First-principles data

Q: What does GGA-PBEsol give for the (11-20) surface of SiGe (P3m1) (3.9 Å film, hydrogen-capped)?
A: The nucleus-to-nucleus film thickness excluding hydrogen atoms is 1.990 angstrom and the minimum pair distance r_min (H atoms omitted) is 2.343 angstrom.